When gaseous AlMe2(iPr-amd) (name: (N,N'-diisopropylacetamidinato)dimethylaluminium) is calculated with B2GP-PLYP-D3(BJ)//ωB97X-D3(BJ) (remark: not checked against measurements), the vertical ionization energy is 7.86 eV and the adiabatic IE is 7.57 eV. When gaseous CrCp(OH) (name: (cyclopentadienyl)(hydroxo)chromium) is calculated with CCSD(T)//ωB97X-D3(BJ) (remark: not checked against measurements), the vertical ionization energy is 6.93 eV, the adiabatic IE is 6.41 eV, the adiabatic electron affinity (AEA) is 0.53 eV and the anion vertical electron detachment energy (VEDE) is 1.23 eV.